Simulation summary

LiNa$_2$CsF$_4$ (Cmcm, orthorhombic)
functional: DFT (r2SCAN)
valence-band separation E$_{v1}$ − E$_{v2}$: 0.02 eV

C6H10N4O8S2Zn (P-1)
functional: r²SCAN+rVV10
valence-band separation E$_{v1}$ − E$_{v2}$: 0.09 eV

AcIO5 (C2/c)
functional: DFT (r2SCAN)
valence-band separation E$_{v1}$ − E$_{v2}$: 0.00 eV

CdNa$_4$TeO$_6$ (C2, monoclinic)
functional: DFT (r2SCAN)
valence-band separation E$_{v1}$ − E$_{v2}$: 0.01 eV

CrO$_2$Cl$_2$ (P2$_1$, monoclinic)
functional: r²SCAN+rVV10
valence-band separation E$_{v1}$ − E$_{v2}$: 0.00 eV

C$_{16}$H$_8$Br$_2$N$_2$ (Cc, monoclinic)
functional: r²SCAN+rVV10
valence-band separation E$_{v1}$ − E$_{v2}$: 0.04 eV

CsBiHgCl6 (P312)
functional: r²SCAN+rVV10
valence-band separation E$_{v1}$ − E$_{v2}$: 0.08 eV

copper antimony disulfide (C2/c, monoclinic)
functional: DFT (r2SCAN)
valence-band separation E$_{v1}$ − E$_{v2}$: 0.01 eV